monoclinic HfO₂ [P2₁/c], tellurium replacing oxygen (TeO), on the O site with 3 Hf neighbours at a mean 2.08 Å, net spin 0 μB at charge +2 and 1 μB at charge +1 by HSE06 (remark: it has rearranged away from the named sites; one charge is never the lowest (negative U); from an extrapolated curve; such barriers missed their lab check, and real ones can be far lower) => classical barrier for electron capture at charge state +2 (configuration-coordinate diagram) 0.13 eV
quartz (SiO₂) [P3₂21], silicon monovacancy (VSi), net spin 1 μB at charge -3 and 0 μB at charge -4, in a metastable form at charge -3 by HSE06 (remark: an unsure charge correction; such barriers missed their lab check, and real ones can be far lower) => classical barrier for electron capture at charge state -3 (configuration-coordinate diagram) 0.33 eV, Marcus electron-capture barrier, q = -3 0.51 eV